First-principles data

We ran DD-PBE0 on MgCdZn$_2$Se$_4$ (Pmm2, No. 25) and found that its calculated E$_g$ is 2.41 eV.
When Ba$_2$Rh$_2$Si$_3$Ge$_3$ (C2, No. 5) is calculated with PET-OMAD-S (machine-learned potential) (remark: without LO-TO splitting), the ω$_{max}$(Γ) is 343 cm-1.